DFT results

crystal	symmetry	system	theory	remark	mean Fermi velocity [10⁵ m/s]
HfN	P63/mmc	-2% biaxial strain in the (0001) plane	GGA-PBEsol	doubtful	5.192